1. O-site vacancy in 1:1 In:Ga amorphous oxide (cation atomic ratio), mean across samples: r2SCAN + transition-state theory (remark: a learned potential made the glass; not checked against measurements) E_a of defect diffusion in charge state +2, 100–400 °C 1.35 eV
2. Zr substituting for Al at the Σ9 (221)[1-10] symmetric tilt grain boundary in CsCl-type NiAl, 0 K tensile test normal to the grain boundary with no lateral cell relaxation, one Zr atom for every 0.25 nm² of boundary, 56-site bicrystal model measuring 4.0 Å in its narrowest direction with a boundary every 14 Å: r²SCAN (remark: not checked against measurements; a lower structure of the boundary may exist; a rearranged structure's, as it gave way in part first, so it may depend much on the loading steps; usually a few % past an instability) ideal tensile strength σ_max (peak normal stress) 21.9 GPa
3. SiMe2(NMe2)2 adsorbed on bare cubic TaN(100), distorted, associative (non-dissociative) adsorption at 0.65 nm⁻²: r2SCAN+rVV10 (remark: partly dissociated, with a bond stretched by over 18%; the thin slab distorts; the surface is metastable, as it has a lower form) shortest C-Ta bond length between adsorbate and surface 2.81 Å, shortest N-Ta bond length between adsorbate and surface 2.29 Å, shortest H-Ta bond length between adsorbate and surface 2.27 Å, shortest Si-N bond length between adsorbate and surface 1.78 Å, largest adsorption-induced change in Si-N bond length 0.338 Å, largest adsorption-induced change in Si-C bond length 0.029 Å
4. ZnO (P63mc) with Br on 2.78% of the O sites (1.2×10²¹ cm⁻³), periodic array of neutral dopants, at the undoped r2SCAN lattice, no spin-orbit coupling: r²SCAN (remark: not checked against measurements) band velocity renormalization v/v_undoped at the Fermi surface (corrected for Brillouin-zone folding) 1, spectral weight of the unfolded band at the Fermi surface 96 %, relative Br weight in the band's Fermi-surface states 1.2 %, band weight on replaced host atom (undoped, at FS) 1.6 %
5. wurtzite GaN with B on 4.17% of the cation sites, (0001) film at 0% biaxial strain, one quasi-random Ga46B2N48 cell, single domain: PBEsol (remark: not checked against measurements) stiffness tensor element c11 353 GPa, stiffness tensor element c12 130 GPa, stiffness tensor element c13 95 GPa, stiffness tensor element c33 392 GPa, stiffness tensor element c44 95 GPa
6. interstitial F in amorphous InGaZnO4, at a site where it rests at charge -1 as a fluoride ion, with F bonded to Zn at 1.98 Å, In at 2.23 Å, Zn at 2.36 Å, Zn at 2.39 Å, Fermi level at the conduction band minimum, against ½F2: HSE06 (relaxed in HSE06) (remark: a learned potential made the glass; not checked against measurements; one site in one model; includes a lasting rearrangement of the glass) formation energy of the defect in the -1 charge state -3.39 eV
7. HfSiO4 in I41/amd, N on O's site next to interstitial H, charge 0, atom: O with 1 Si at 1.63 Å and 2 Hf at 2.14 to 2.29 Å, 2.1 Å from the defect: r2SCAN ΔSCF (remark: such values missed their lab check) O 1s binding energy shift with respect to the pristine bulk 0.09 eV, initial-state contribution to the O 1s core-level shift relative to the perfect crystal 0.15 eV, final-state term of the O 1s CLS (referenced to the defect-free bulk) -0.06 eV
8. isolated neutral Na–Co atom pair, lowest electronic state found, relative to the separated-atom limit: scalar-relativistic ωB97M-V (remark: not checked against measurements) pair potential V(r) at r = 0.15 Å 10118.2 eV, pair potential V(r) at r = 0.2 Å 5754.7 eV, pair potential V(r) at r = 0.25 Å 3627.5 eV, pair potential V(r) at r = 0.3 Å 2451.3 eV, pair potential V(r) at r = 0.35 Å 1650.0 eV, pair potential V(r) at r = 0.4 Å 1133.5 eV
9. Er-doped wurtzite AlN with Er on 50% of cation sites, zero external stress, random alloy modelled by one Al24Er24N48 SQS: PBEsol ε_⊥(0) relative to c at fixed strain 11.24, ε_33^S (static) 15.72
10. MeCHO adsorbed on Co(0001), with a full layer of H in fcc hollows, associative (non-dissociative) adsorption at 1.19 nm⁻²: r2SCAN+rVV10 (remark: not checked against measurements; at best metastable, as a reacted form is lower in r2SCAN+rVV10) adsorbate binding energy E_b (more negative = stronger binding) -0.29 eV
11. MoSi2 in I4/mmm, No. 139, C11b structure, uniaxial tension along [101], all other stress components relaxed: r²SCAN (remark: past the first instability in r2SCAN) transverse strain perpendicular to the loading direction and to [010] at 12.5% tensile strain -1.2 %, transverse strain perpendicular to the loading direction and to [010] at 15% tensile strain -1.5 %, transverse strain perpendicular to the loading direction and to [010] at 17.5% tensile strain -1.6 %
12. cuprite (Cu2O), Mg on the Cu site (Mg_Cu), charge +1, atom: Cu with 2 O at 1.86 Å and 1 Cu at 2.32 Å, 5.1 Å from the defect: r2SCAN ΔSCF (remark: such values missed their lab check, which had only other elements) Cu 2p binding energy shift with respect to the pristine bulk 0.67 eV, initial-state contribution to the Cu 2p core-level shift relative to the perfect crystal 1.02 eV, final-state term of the Cu 2p CLS (referenced to the defect-free bulk) -0.35 eV
13. the gas-phase reaction ZrBr3 → ZrBr2 + Br: RPBE//PBE0-D3(BJ) (remark: not checked against measurements; a ground state's spin is unsure) reaction enthalpy Δ_rH at T = 298 K 420.7 kJ/mol
14. gas-phase dissociative electron attachment e⁻ + NEtMe2 → (CH3)2NCHCH3 + H⁻, parent molecule: ethyldimethylamine: CCSD(T)//ωB97X-D3(BJ) (remark: not checked against measurements) thermochemical reaction threshold ΔE(0 K) 3.18 eV
15. B at the Σ9 (221)[1-10] symmetric tilt grain boundary in bcc Mo, interstitial site, solute coverage 3.36 atoms/nm²: r²SCAN (remark: the solute changed the boundary's structure) d_min(B-Mo) 2.25 Å, Bader charge on the boron solute -0.89 e, grain boundary expansion relative to the clean boundary, measured along the boundary normal 0.17 Å
16. an isolated pair of neutral Al and Cs atoms, lowest electronic state found, head-on collision, by centre-of-mass energy: scalar-relativistic Hartree-Fock (remark: not checked against measurements) minimum approach distance at an energy of 1 eV 2.580 Å, minimum approach distance at an energy of 3 eV 2.239 Å, minimum approach distance at an energy of 10 eV 1.831 Å, minimum approach distance at an energy of 30 eV 1.483 Å, minimum approach distance at an energy of 100 eV 1.106 Å, minimum approach distance at an energy of 300 eV 0.809 Å